formula	space group	case	method	result
Hf₂Ta₅C₇	R3̄m, no. 166	W(Ta) (site 1 of 3), 5% W substitution	r²SCAN	cell parameter a 3.185 angstrom; unit-cell parameter c 54.60 angstrom; mean dopant–neighbour distance over the 6 closest atoms 2.233 angstrom; per-atom volume change ΔV/V0 -0.254 %
Hf3Ni4Si2	P31m	neutral Ni vacancy (9-fold site), 27-atom cell, from the pure elements	GAM	defect formation energy 0.97 eV
SrLaAuGe	F4̄3m, no. 216	Si(Ge), 1 of 8 replaced	HSE06	N(E) within ~0.4 eV of EF 0.229 states/eV per atom
CsYbS₂	R3̄m, no. 166	(112̄0) slab, 5.9 Å thin film	HSE06	surface formation energy 0.61 J m-2
CoO₈Cl₂	R3̄, no. 148	isolated sheet, 1L nanosheet	r2SCAN+rVV10	formation enthalpy -0.18 eV atom⁻¹
Ti₅V₃C₄	Cm, no. 8	-	HSE06	N(E) within ~0.4 eV of EF 0.489 states/eV per atom
tantalum monoarsenide (TaAs)	I4₁md, no. 109	Nb(Ta), 1 of 18 replaced	r2SCAN+D3(BJ)+SOC	substitution energy E_sub -0.32 eV
calcium metagermanate perovskite	Pnma, no. 62	Bi(Ge), 1 of 8 replaced	r²SCAN	net magnetic moment of the simulation cell (spin only) 1 μB; largest single-site spin moment (m_max) 0.162 μB
EuRhSi₃	I4mm, no. 107	-	PBEsol	formation enthalpy -0.83 eV atom⁻¹
Ca₃Ag₂Al₉	C2/m, no. 12	-	HSE06	N(E) within ~0.4 eV of EF 0.201 states/eV per atom
GaPOS₃	P1, no. 1	Vac(Ga)⁰, supercell of 36 atoms	HSE06	computed maximum gap around the Fermi energy 1.503 eV; computed electronic gap between occupied and empty levels 1.503 eV; net magnetic moment of the simulation cell (spin only) 1 μB; largest single-site spin moment (m_max) 0.348 μB
Rh₄Co	I4/m, no. 87	(110) slab, 4.2 Å thin film	PBEsol	work function 4.68 eV